r²SCAN+SOC predicts that free carriers (electrons) in BiO4Sc in Cmmm, No. 65 (remark: The undoped crystal's own electrons and holes change the coefficient by 10 μV/K or more up to 10¹⁸ per cm³ at 900 K, and the second set's often at heavier doping and lower temperature too. Those values hang on the gap, and on giving electrons and holes the same relaxation time. r2SCAN usually makes a gap too narrow. HSE06 gives these bands a gap of 1.80 eV) has a thermoelectric power (TEP) at 900 K with doping of 1e+18 per cubic centimetre of -424 μV K⁻¹, a thermoelectric power (TEP) at 900 K with doping of 1e+19 per cubic centimetre of -286 μV K⁻¹ and a thermoelectric power (TEP) at 900 K with doping of 1e+20 per cubic centimetre of -126 μV K⁻¹. HSE06+SOC predicts that free carriers (electrons) in CdGa4P4S in R3m, No. 160 has a thermoelectric power (TEP) at 900 K with doping of 1e+18 per cubic centimetre of -688 μV K⁻¹, a thermoelectric power (TEP) at 900 K with doping of 1e+19 per cubic centimetre of -490 μV K⁻¹, a thermoelectric power (TEP) at 900 K with doping of 1e+20 per cubic centimetre of -294 μV K⁻¹ and a thermoelectric power (TEP) at 900 K with doping of 1e+21 per cubic centimetre of -118 μV K⁻¹. r²SCAN+SOC gives free carriers (electrons) in CaO6Sr5 in C2/m, No. 12 a thermoelectric power (TEP) at 900 K with doping of 1e+18 per cubic centimetre of -661 μV K⁻¹, a thermoelectric power (TEP) at 900 K with doping of 1e+19 per cubic centimetre of -463 μV K⁻¹, a thermoelectric power (TEP) at 900 K with doping of 1e+20 per cubic centimetre of -268 μV K⁻¹ and a thermoelectric power (TEP) at 900 K with doping of 1e+21 per cubic centimetre of -96 μV K⁻¹. r²SCAN+SOC predicts that free carriers (electrons) in Cd3Se4TeZn2 in Imm2, No. 44 has a thermoelectric power (TEP) at 900 K with doping of 1e+18 per cubic centimetre of -349 μV K⁻¹, a thermoelectric power (TEP) at 900 K with doping of 1e+19 per cubic centimetre of -176 μV K⁻¹ and a thermoelectric power (TEP) at 900 K with doping of 1e+20 per cubic centimetre of -61 μV K⁻¹. r²SCAN+SOC gives free carriers (electrons) in CdC10N2H8I2 in Cmmm, No. 65 a thermoelectric power (TEP) at 900 K with doping of 1e+18 per cubic centimetre of -740 μV K⁻¹, a thermoelectric power (TEP) at 900 K with doping of 1e+19 per cubic centimetre of -542 μV K⁻¹, a thermoelectric power (TEP) at 900 K with doping of 1e+20 per cubic centimetre of -344 μV K⁻¹ and a thermoelectric power (TEP) at 900 K with doping of 1e+21 per cubic centimetre of -139 μV K⁻¹. r²SCAN+SOC predicts that holes in Au2AsP2 in C2/m (remark: The undoped crystal's own electrons and holes change the coefficient by 10 μV/K or more up to 10²⁰ per cm³ at 300 K, up to 10²⁰ at 600 K and up to 10²⁰ at 900 K, and the second set's often at heavier doping and lower temperature too. Those values, of which some even have their sign reversed, hang on the overlap, and on giving electrons and holes the same relaxation time. r2SCAN can close a real gap. HSE06 gives these bands no gap) has a thermoelectric power (TEP) at 900 K with doping of 1e+18 per cubic centimetre of -3 μV K⁻¹, a thermoelectric power (TEP) at 900 K with doping of 1e+19 per cubic centimetre of 4 μV K⁻¹, a thermoelectric power (TEP) at 900 K with doping of 1e+20 per cubic centimetre of 63 μV K⁻¹ and a thermoelectric power (TEP) at 900 K with doping of 1e+21 per cubic centimetre of 68 μV K⁻¹. HSE06+SOC gives p-type carriers in BFMg2O3 in Pnma, No. 62 (remark: The holes are so heavy that they may hop rather than move in bands, which the calculation assumes) a thermoelectric power (TEP) at 900 K with doping of 1e+18 per cubic centimetre of 864 μV K⁻¹, a thermoelectric power (TEP) at 900 K with doping of 1e+19 per cubic centimetre of 666 μV K⁻¹, a thermoelectric power (TEP) at 900 K with doping of 1e+20 per cubic centimetre of 468 μV K⁻¹ and a thermoelectric power (TEP) at 900 K with doping of 1e+21 per cubic centimetre of 267 μV K⁻¹. r²SCAN+SOC gives holes in ZrPdGe in Pnma (remark: The undoped crystal's own electrons and holes change the coefficient by 10 μV/K or more up to 10²⁰ per cm³ at 300 K, up to 10²¹ at 600 K and up to 10²¹ at 900 K, and the second set's often at heavier doping and lower temperature too. Those values, of which some even have their sign reversed, hang on the overlap, and on giving electrons and holes the same relaxation time. HSE06 gives these bands no gap) a thermoelectric power (TEP) at 900 K with doping of 1e+18 per cubic centimetre of -23 μV K⁻¹, a thermoelectric power (TEP) at 900 K with doping of 1e+19 per cubic centimetre of -22 μV K⁻¹, a thermoelectric power (TEP) at 900 K with doping of 1e+20 per cubic centimetre of -11 μV K⁻¹ and a thermoelectric power (TEP) at 900 K with doping of 1e+21 per cubic centimetre of 67 μV K⁻¹. r²SCAN+SOC predicts that holes in SrZrTeO6 in P-31c has a thermoelectric power (TEP) at 900 K with doping of 1e+18 per cubic centimetre of 849 μV K⁻¹, a thermoelectric power (TEP) at 900 K with doping of 1e+19 per cubic centimetre of 651 μV K⁻¹, a thermoelectric power (TEP) at 900 K with doping of 1e+20 per cubic centimetre of 452 μV K⁻¹ and a thermoelectric power (TEP) at 900 K with doping of 1e+21 per cubic centimetre of 256 μV K⁻¹. r²SCAN+SOC predicts that p-type carriers in Ag2CaO12V4 in P4/nbm, No. 125 (remark: The holes are so heavy that they may hop rather than move in bands, which the calculation assumes) has a thermoelectric power (TEP) at 900 K with doping of 1e+18 per cubic centimetre of 803 μV K⁻¹, a thermoelectric power (TEP) at 900 K with doping of 1e+19 per cubic centimetre of 605 μV K⁻¹, a thermoelectric power (TEP) at 900 K with doping of 1e+20 per cubic centimetre of 406 μV K⁻¹ and a thermoelectric power (TEP) at 900 K with doping of 1e+21 per cubic centimetre of 208 μV K⁻¹. HSE06+SOC gives free carriers (electrons) in BaMgSe2 in Cmcm, No. 63 a thermoelectric power (TEP) at 900 K with doping of 1e+18 per cubic centimetre of -539 μV K⁻¹, a thermoelectric power (TEP) at 900 K with doping of 1e+19 per cubic centimetre of -342 μV K⁻¹ and a thermoelectric power (TEP) at 900 K with doping of 1e+20 per cubic centimetre of -161 μV K⁻¹. HSE06+SOC gives p-type carriers in Ca2HfN4Zr in P2/m, No. 10 a thermoelectric power (TEP) at 900 K with doping of 1e+18 per cubic centimetre of 623 μV K⁻¹, a thermoelectric power (TEP) at 900 K with doping of 1e+19 per cubic centimetre of 427 μV K⁻¹, a thermoelectric power (TEP) at 900 K with doping of 1e+20 per cubic centimetre of 241 μV K⁻¹ and a thermoelectric power (TEP) at 900 K with doping of 1e+21 per cubic centimetre of 112 μV K⁻¹. HSE06+SOC gives p-type carriers in AgAl2CuTe4 in I-4, No. 82 a thermoelectric power (TEP) at 900 K with doping of 1e+18 per cubic centimetre of 637 μV K⁻¹, a thermoelectric power (TEP) at 900 K with doping of 1e+19 per cubic centimetre of 440 μV K⁻¹, a thermoelectric power (TEP) at 900 K with doping of 1e+20 per cubic centimetre of 251 μV K⁻¹ and a thermoelectric power (TEP) at 900 K with doping of 1e+21 per cubic centimetre of 102 μV K⁻¹. HSE06+SOC gives p-type carriers in As2CdSr2 in Cmc2_1, No. 36 a thermoelectric power (TEP) at 900 K with doping of 1e+18 per cubic centimetre of 618 μV K⁻¹, a thermoelectric power (TEP) at 900 K with doping of 1e+19 per cubic centimetre of 423 μV K⁻¹, a thermoelectric power (TEP) at 900 K with doping of 1e+20 per cubic centimetre of 239 μV K⁻¹ and a thermoelectric power (TEP) at 900 K with doping of 1e+21 per cubic centimetre of 101 μV K⁻¹. HSE06+SOC predicts that p-type carriers in AgSSeY in P2_1, No. 4 has a thermoelectric power (TEP) at 900 K with doping of 1e+18 per cubic centimetre of 570 μV K⁻¹, a thermoelectric power (TEP) at 900 K with doping of 1e+19 per cubic centimetre of 373 μV K⁻¹, a thermoelectric power (TEP) at 900 K with doping of 1e+20 per cubic centimetre of 192 μV K⁻¹ and a thermoelectric power (TEP) at 900 K with doping of 1e+21 per cubic centimetre of 102 μV K⁻¹. r²SCAN+SOC predicts that free carriers (electrons) in As2P6Sr5 in C2/m, No. 12 has a thermoelectric power (TEP) at 900 K with doping of 1e+18 per cubic centimetre of -691 μV K⁻¹, a thermoelectric power (TEP) at 900 K with doping of 1e+19 per cubic centimetre of -498 μV K⁻¹, a thermoelectric power (TEP) at 900 K with doping of 1e+20 per cubic centimetre of -303 μV K⁻¹ and a thermoelectric power (TEP) at 900 K with doping of 1e+21 per cubic centimetre of -120 μV K⁻¹. r²SCAN+SOC gives free carriers (electrons) in Ca2O6PtSn in P2_1/c, No. 14 a thermoelectric power (TEP) at 900 K with doping of 1e+18 per cubic centimetre of -766 μV K⁻¹, a thermoelectric power (TEP) at 900 K with doping of 1e+19 per cubic centimetre of -569 μV K⁻¹, a thermoelectric power (TEP) at 900 K with doping of 1e+20 per cubic centimetre of -371 μV K⁻¹ and a thermoelectric power (TEP) at 900 K with doping of 1e+21 per cubic centimetre of -178 μV K⁻¹. r²SCAN+SOC gives holes in hexagonal Ga2S3 in P61 a thermoelectric power (TEP) at 900 K with doping of 1e+18 per cubic centimetre of 736 μV K⁻¹, a thermoelectric power (TEP) at 900 K with doping of 1e+19 per cubic centimetre of 538 μV K⁻¹, a thermoelectric power (TEP) at 900 K with doping of 1e+20 per cubic centimetre of 339 μV K⁻¹ and a thermoelectric power (TEP) at 900 K with doping of 1e+21 per cubic centimetre of 141 μV K⁻¹. r²SCAN+SOC gives free carriers (electrons) in Se6SnSr5 in C2/m, No. 12 a thermoelectric power (TEP) at 900 K with doping of 1e+18 per cubic centimetre of -635 μV K⁻¹, a thermoelectric power (TEP) at 900 K with doping of 1e+19 per cubic centimetre of -438 μV K⁻¹, a thermoelectric power (TEP) at 900 K with doping of 1e+20 per cubic centimetre of -244 μV K⁻¹ and a thermoelectric power (TEP) at 900 K with doping of 1e+21 per cubic centimetre of -77 μV K⁻¹. HSE06+SOC gives holes in Cu2ZnSiTe2Se2 in Fmm2 a thermoelectric power (TEP) at 900 K with doping of 1e+18 per cubic centimetre of 564 μV K⁻¹, a thermoelectric power (TEP) at 900 K with doping of 1e+19 per cubic centimetre of 449 μV K⁻¹, a thermoelectric power (TEP) at 900 K with doping of 1e+20 per cubic centimetre of 268 μV K⁻¹ and a thermoelectric power (TEP) at 900 K with doping of 1e+21 per cubic centimetre of 125 μV K⁻¹. HSE06+SOC gives p-type carriers in Al2GaP3 in Cc, No. 9 a thermoelectric power (TEP) at 900 K with doping of 1e+18 per cubic centimetre of 714 μV K⁻¹, a thermoelectric power (TEP) at 900 K with doping of 1e+19 per cubic centimetre of 516 μV K⁻¹, a thermoelectric power (TEP) at 900 K with doping of 1e+20 per cubic centimetre of 320 μV K⁻¹ and a thermoelectric power (TEP) at 900 K with doping of 1e+21 per cubic centimetre of 137 μV K⁻¹. HSE06+SOC predicts that p-type carriers in GeHf3O8 in I-42m, No. 121 has a thermoelectric power (TEP) at 900 K with doping of 1e+18 per cubic centimetre of 850 μV K⁻¹, a thermoelectric power (TEP) at 900 K with doping of 1e+19 per cubic centimetre of 652 μV K⁻¹, a thermoelectric power (TEP) at 900 K with doping of 1e+20 per cubic centimetre of 454 μV K⁻¹ and a thermoelectric power (TEP) at 900 K with doping of 1e+21 per cubic centimetre of 259 μV K⁻¹. HSE06+SOC predicts that p-type carriers in BaGe in Cmcm, No. 63 has a thermoelectric power (TEP) at 900 K with doping of 1e+18 per cubic centimetre of -16 μV K⁻¹, a thermoelectric power (TEP) at 900 K with doping of 1e+19 per cubic centimetre of -15 μV K⁻¹, a thermoelectric power (TEP) at 900 K with doping of 1e+20 per cubic centimetre of -12 μV K⁻¹ and a thermoelectric power (TEP) at 900 K with doping of 1e+21 per cubic centimetre of 15 μV K⁻¹. HSE06+SOC gives holes in CaMg3O4 in Cmmm a thermoelectric power (TEP) at 900 K with doping of 1e+18 per cubic centimetre of 808 μV K⁻¹, a thermoelectric power (TEP) at 900 K with doping of 1e+19 per cubic centimetre of 610 μV K⁻¹, a thermoelectric power (TEP) at 900 K with doping of 1e+20 per cubic centimetre of 414 μV K⁻¹ and a thermoelectric power (TEP) at 900 K with doping of 1e+21 per cubic centimetre of 229 μV K⁻¹.